Simulation summary

According to DFT-r2SCAN, GdO9Ta3 (No. 12) has a rms displacement at 298 K (O, a) of 0.073 Å, a rms displacement at 298 K (O, b) of 0.082 Å and a rms displacement at 298 K (O, c) of 0.073 Å. At the r2SCAN+rVV10 level, AlCrLa3Se7 (No. 1) shows a rms displacement at 298 K (Cr, a) of 0.102 Å, a rms displacement at 298 K (Cr, b) of 0.099 Å, a rms displacement at 298 K (Cr, c) of 0.099 Å, a rms displacement at 298 K (Se, a) of 0.110 Å, a rms displacement at 298 K (Se, b) of 0.099 Å and a rms displacement at 298 K (Se, c) of 0.099 Å. At the DFT-r2SCAN level, polar orthorhombic O2Zr shows a rms displacement at 298 K (Zr, a) of 0.054 Å, a rms displacement at 298 K (Zr, b) of 0.055 Å, a rms displacement at 298 K (Zr, c) of 0.056 Å, a rms displacement at 298 K (O, a) of 0.069 Å, a rms displacement at 298 K (O, b) of 0.070 Å and a rms displacement at 298 K (O, c) of 0.074 Å. According to DFT-r2SCAN, Ge4Ir (No. 152) has a rms displacement at 298 K (Ir, c) of 0.057 Å, a rms displacement at 298 K (Ir, perpendicular to c) of 0.059 Å, a rms displacement at 298 K (Ge, c) of 0.077 Å and a rms displacement at 298 K (Ge, perpendicular to c) of 0.080 Å. At the r2SCAN+rVV10 level, BaSb (No. 189) shows a rms displacement at 298 K (Ba, c) of 0.119 Å, a rms displacement at 298 K (Ba, perpendicular to c) of 0.115 Å, a rms displacement at 298 K (Sb, c) of 0.113 Å and a rms displacement at 298 K (Sb, perpendicular to c) of 0.122 Å. At the r2SCAN+U level, gillespite-type CaCrO10Si4 shows a rms displacement at 298 K (O, c) of 0.122 Å and a rms displacement at 298 K (O, perpendicular to c) of 0.113 Å. According to DFT-r2SCAN, calcite-type BLuO3 has a rms displacement at 298 K (Lu, c) of 0.068 Å, a rms displacement at 298 K (Lu, perpendicular to c) of 0.071 Å, a rms displacement at 298 K (B, c) of 0.080 Å, a rms displacement at 298 K (B, perpendicular to c) of 0.069 Å, a rms displacement at 298 K (O, c) of 0.097 Å and a rms displacement at 298 K (O, perpendicular to c) of 0.079 Å. According to DFT-r2SCAN, CuLiO2 (No. 12) has a rms displacement at 298 K (Li, a) of 0.131 Å, a rms displacement at 298 K (Li, b) of 0.124 Å, a rms displacement at 298 K (Li, c) of 0.112 Å, a rms displacement at 298 K (Cu, a) of 0.085 Å, a rms displacement at 298 K (Cu, b) of 0.059 Å and a rms displacement at 298 K (Cu, c) of 0.071 Å. At the DFT-r2SCAN level, Li2CaSiO4 (I-42m) shows a rms displacement at 298 K (Li, c) of 0.111 Å, a rms displacement at 298 K (Li, perpendicular to c) of 0.093 Å, a rms displacement at 298 K (Ca, c) of 0.096 Å, a rms displacement at 298 K (Ca, perpendicular to c) of 0.077 Å, a rms displacement at 298 K (Si, c) of 0.069 Å and a rms displacement at 298 K (Si, perpendicular to c) of 0.060 Å. At the r2SCAN+rVV10 level, SbSc3Te2 (No. 71) shows a rms displacement at 298 K (Sc, a) of 0.109 Å, a rms displacement at 298 K (Sc, b) of 0.109 Å, a rms displacement at 298 K (Sc, c) of 0.108 Å, a rms displacement at 298 K (Sb, a) of 0.090 Å, a rms displacement at 298 K (Sb, b) of 0.090 Å and a rms displacement at 298 K (Sb, c) of 0.094 Å. At the r2SCAN+rVV10 level, AgBaGdS3 (No. 63) shows a rms displacement at 298 K (Gd, a) of 0.080 Å, a rms displacement at 298 K (Gd, b) of 0.097 Å, a rms displacement at 298 K (Gd, c) of 0.080 Å, a rms displacement at 298 K (S, a) of 0.092 Å, a rms displacement at 298 K (S, b) of 0.096 Å and a rms displacement at 298 K (S, c) of 0.095 Å. At the DFT-r2SCAN level, O2Rb2 (No. 71) shows a rms displacement at 298 K (Rb, a) of 0.143 Å, a rms displacement at 298 K (Rb, b) of 0.134 Å, a rms displacement at 298 K (Rb, c) of 0.131 Å, a rms displacement at 298 K (O, a) of 0.141 Å, a rms displacement at 298 K (O, b) of 0.124 Å and a rms displacement at 298 K (O, c) of 0.156 Å.